r²SCAN run on CrSi2 (chromium disilicide) (Fddd, orthorhombic), point defect Cr_Si⁰, 36-atom cell (remark: doubtful) finished: calculated HOMO-LUMO energy gap ΔEHL = 0.043 eV
r²SCAN run on AgInSe2 (R-3m), Cd substituting for In, 1 in 7 finished: lattice parameter along the a axis = 3.969 angstrom, lattice parameter c = 19.76 angstrom, doped-site bond distance d_avg, averaged over the 6 nearest neighbours = 2.842 angstrom, relative change in volume per atom = -0.438 %